Simulation summary

Q: What does GGA-PBEsol give for O atoms randomly occupying interstitial sites in rhodium silicide (RhSi) in Pnma, no. 62 (6.0 per 100 lattice sites) (remark: many defects may have changed form on relaxing)?
A: The typical distance from O to the nearest O is 4.23 Å, the typical distance from O to the nearest Rh is 2.07 Å, the typical distance from O to the nearest Si is 1.74 Å, the typical distance from Rh to the nearest Rh is 2.83 Å, the typical distance from Rh to the nearest Si is 2.36 Å and the typical distance from Si to the nearest Si is 2.68 Å.

Task: estimate the GGA-PBEsol result for random substitution of nitrogen by oxygen in ditantalum nitride (Ta2N) in P-3m1, no. 164 (12.1 per 100 lattice sites, or 36% of the N sites) (remark: a cell changed shape, which a film might not allow).
Answer: typical distance from O to the nearest O 2.85 Å, typical distance from O to the nearest N 2.87 Å, typical distance from O to the nearest Ta 2.20 Å, typical distance from N to the nearest N 2.91 Å, typical distance from N to the nearest Ta 2.16 Å and typical distance from Ta to the nearest Ta 2.80 Å

Task: estimate the GGA-PBEsol result for randomly placed interstitial O atoms in CuAl2 in I4/mcm (11.9 per 100 lattice sites) (remark: a cell changed shape, which a film might not allow).
Answer: typical distance from O to the nearest O 4.45 Å, typical distance from O to the nearest Cu 3.11 Å, typical distance from O to the nearest Al 1.89 Å, typical distance from Cu to the nearest Cu 2.36 Å, typical distance from Cu to the nearest Al 2.52 Å and typical distance from Al to the nearest Al 2.74 Å

Q: What does GGA-PBEsol give for O atoms randomly occupying interstitial sites in titanium aluminide (TiAl) in P4/mmm, no. 123 (2.9 per 100 lattice sites)?
A: The typical distance from O to the nearest O is 4.78 Å, the typical distance from O to the nearest Al is 1.84 Å, the typical distance from O to the nearest Ti is 2.05 Å, the typical distance from Al to the nearest Al is 2.78 Å, the typical distance from Al to the nearest Ti is 2.81 Å and the typical distance from Ti to the nearest Ti is 2.78 Å.

Q: What does GGA-PBEsol give for O atoms randomly occupying interstitial sites in tungsten (W) in Im-3m, no. 229 (12.0 per 100 lattice sites) (remark: not fully relaxed)?
A: The typical distance from O to the nearest O is 2.45 Å, the typical distance from O to the nearest W is 1.97 Å and the typical distance from W to the nearest W is 2.63 Å.

Q: What does GGA-PBEsol give for O atoms randomly occupying interstitial sites in scandium trialuminide (Al3Sc) in Pm-3m, no. 221 (2.9 per 100 lattice sites)?
A: The typical distance from O to the nearest O is 6.05 Å, the typical distance from O to the nearest Sc is 2.13 Å, the typical distance from O to the nearest Al is 1.83 Å, the typical distance from Sc to the nearest Sc is 4.03 Å, the typical distance from Sc to the nearest Al is 2.84 Å and the typical distance from Al to the nearest Al is 2.85 Å.

Task: estimate the GGA-PBEsol result for random substitution of carbon by oxygen in titanium carbide (TiC) in Fm-3m, no. 225 (2.9 per 100 lattice sites, or 6% of the C sites).
Answer: typical distance from O to the nearest O 4.53 Å, typical distance from O to the nearest C 3.01 Å, typical distance from O to the nearest Ti 2.17 Å, typical distance from C to the nearest C 3.02 Å, typical distance from C to the nearest Ti 2.13 Å and typical distance from Ti to the nearest Ti 3.01 Å

Task: estimate the GGA-PBEsol result for O atoms randomly occupying interstitial sites in dinickel silicide (Ni2Si) in Pnma, no. 62 (6.2 per 100 lattice sites).
Answer: typical distance from O to the nearest O 4.22 Å, typical distance from O to the nearest Si 1.76 Å, typical distance from O to the nearest Ni 2.06 Å, typical distance from Si to the nearest Si 3.06 Å, typical distance from Si to the nearest Ni 2.26 Å and typical distance from Ni to the nearest Ni 2.49 Å

Q: What does GGA-PBEsol give for O atoms randomly occupying interstitial sites in zirconium trialuminide (Al3Zr) in I4/mmm, no. 139 (D023 structure, 12.0 per 100 lattice sites)?
A: The typical distance from O to the nearest O is 2.65 Å, the typical distance from O to the nearest Zr is 2.21 Å, the typical distance from O to the nearest Al is 1.84 Å, the typical distance from Zr to the nearest Zr is 3.91 Å, the typical distance from Zr to the nearest Al is 2.80 Å and the typical distance from Al to the nearest Al is 2.85 Å.

Task: estimate the GGA-PBEsol result for O atoms randomly occupying interstitial sites in cobalt disilicide (CoSi2) in Fm-3m, no. 225 (12.1 per 100 lattice sites).
Answer: typical distance from O to the nearest O 2.81 Å, typical distance from O to the nearest Co 1.95 Å, typical distance from O to the nearest Si 1.70 Å, typical distance from Co to the nearest Co 3.65 Å, typical distance from Co to the nearest Si 2.22 Å and typical distance from Si to the nearest Si 2.54 Å

Q: What does GGA-PBEsol give for O atoms randomly occupying interstitial sites in tungsten disilicide (WSi2) in I4/mmm, no. 139 (5.8 per 100 lattice sites)?
A: The typical distance from O to the nearest O is 3.91 Å, the typical distance from O to the nearest W is 2.07 Å, the typical distance from O to the nearest Si is 1.79 Å, the typical distance from W to the nearest W is 3.14 Å, the typical distance from W to the nearest Si is 2.54 Å and the typical distance from Si to the nearest Si is 2.57 Å.

Q: What does GGA-PBEsol give for randomly placed interstitial O atoms in RhAl in Pm-3m (11.8 per 100 lattice sites) (remark: not fully relaxed)?
A: The typical distance from O to the nearest O is 2.62 Å, the typical distance from O to the nearest Al is 1.80 Å, the typical distance from O to the nearest Rh is 2.08 Å, the typical distance from Al to the nearest Al is 2.91 Å, the typical distance from Al to the nearest Rh is 2.47 Å and the typical distance from Rh to the nearest Rh is 2.84 Å.